First-principles data

rev-vdW-DF2 run on 5-layer stack of InSe in AbbA BccB CaaC BccB AbbA stacking, site order: bottom to top, uppercase = anion (remark: not checked against measurements; sensitive to the choice of valence shells) finished: Δz between the facing atomic planes of layers 1 and 2 (bottom layer = 1) = 3.013 angstrom, Δz between the facing atomic planes of layers 2 and 3 (bottom layer = 1) = 3.008 angstrom, Δz between the facing atomic planes of layers 3 and 4 (bottom layer = 1) = 3.008 angstrom, Δz between the facing atomic planes of layers 4 and 5 (bottom layer = 1) = 3.013 angstrom